DFT results

indium gallium zinc oxide [R3m], Ti at the Ga position, ordered model, q = +1
functional: DFT (PBEsol)
remark: its small supercell probably lowers the symmetry
distance from Ti to O (the 3 nearest O): 1.87 Å
stretching force constant between Ti and O (the 3 nearest O): 12.1 eV/Å²
distance from Ti to O (the 4th nearest O): 1.96 Å
stretching force constant between Ti and O (the 4th nearest O): 4.5 eV/Å²
distance from Ti to O (the 5th nearest O): 1.98 Å
stretching force constant between Ti and O (the 5th nearest O): 4.3 eV/Å²